Calculated properties

According to HSE06-D3(BJ)//r²SCAN+rVV10 with a CCSD(T) cluster correction, the reaction O-B(NMe2)2* + H2O → O-B(NMe2)(OH)* + HNMe2 (co-reactant's ligand exchange; following O-H* + B(NMe2)3 → O-B(NMe2)2* + HNMe2; the grafted B is bonded to one O of the surface) on α-cristobalite SiO2(101) at a hydroxyl coverage of 4.9 nm⁻² (one OH per silanol Si) (computational cell spanning 1.63 nm^2) (remark: r2SCAN+rVV10 missed its lab check on barriers; a lower path may exist) has an activation barrier (from the adsorbed state) of 0.99 eV, a transition-state energy (relative to the separated reactants) of 0.29 eV and a reverse barrier (from the adsorbed products) of 1.22 eV.